Cu6GaBi (P-6m2) by PET-OMat-S (machine-learned potential) → lowest optical phonon at the zone centre (negative if imaginary) 58.60 cm⁻¹
Sr₂OSe (No. 166) by PBE → lowest optical phonon at the zone centre (negative if imaginary) 91.29 cm⁻¹, mean electronic relative permittivity 4.882